Computed values

compound	symmetry	system	theory	remark	result
alpha-calcium difluoride	-	Ta at an interstitial site, in the lowest-lying minimum on its diffusion path	DFT-r2SCAN	not checked against measurements	relaxation volume (charge +2, Fermi level at the valence band top) 20.6 Å³; relaxation volume (charge +2, Fermi level at the conduction band bottom) 42.1 Å³
4H-carborundum	P63mc, hexagonal	substitutional B on the C site adjacent to substitutional Sc on the Si site, energetically preferred configuration in each charge state	DFT-HSE06	the pair may not be bound; not checked against measurements	relaxation volume (charge -2, Fermi level at the valence band top) 14.6 Å³; relaxation volume (charge -2, Fermi level at the conduction band bottom) 13.9 Å³; slope of the formation energy with tensile biaxial strain in the (001) plane (charge -2, Fermi level at the valence band top) -428 meV/%; slope of the formation energy with tensile strain under uniaxial stress along [100] (charge -2, Fermi level at the valence band top) -169 meV/%
hexagonal titanium diboride	P6/mmm, hexagonal	C bound to the Ti vacancy, C adjacent to 3 B, with B of the host shifted off the regular lattice sites	DFT-r2SCAN	rough, from a coarse k-mesh	relaxation volume -3.0 Å³
cubic zirconium(III) nitride	-	substitutional F on the N site adjacent to a N vacancy, in the lowest-lying minimum on its diffusion path	DFT-PBEsol	not checked against measurements	relaxation volume 3.7 Å³
ferroelectric orthorhombic hafnium(IV) oxide	-	substitutional Al on the Hf site adjacent to substitutional Ta on the Hf site, energetically preferred configuration in each charge state	DFT-HSE06	not checked against measurements	relaxation volume (charge +1, Fermi level at the valence band top) -5.7 Å³; relaxation volume (charge +1, Fermi level at the conduction band bottom) -4.3 Å³
HfZrO4	Pc	F on O's site next to Y on Hf's site, an ordered alloy, in its lowest form at each charge	DD-r²SCAN	not checked against measurements	relaxation volume (charge 0) 6.7 Å³; slope of the formation energy with tensile biaxial strain in the (001) plane (charge 0) -120 meV/%; slope of the formation energy with tensile strain under uniaxial stress along [100] (charge 0) -39 meV/%
wurtzite gallium mononitride	-	substitutional Ge on the Ga site adjacent to interstitial N, energetically preferred configuration in each charge state	DFT-r2SCAN	the pair may not be bound; not checked against measurements	relaxation volume (charge +2, Fermi level at the valence band top) 13.5 Å³; relaxation volume (charge +2, Fermi level at the conduction band bottom) 24.9 Å³; slope of the formation energy with tensile biaxial strain in the (001) plane (charge +2, Fermi level at the valence band top) -297 meV/%; slope of the formation energy with tensile strain under uniaxial stress along [100] (charge +2, Fermi level at the valence band top, minimum over orientations) -120 meV/%; slope of the formation energy with tensile strain under uniaxial stress along [100] (charge +2, Fermi level at the valence band top, maximum over orientations) -62 meV/%
hexagonal AlCTa2	P63/mmc, hexagonal	N bound to the C vacancy, N coordinated by 6 Ta	DFT-r2SCAN	rough, from a coarse k-mesh	relaxation volume -2.5 Å³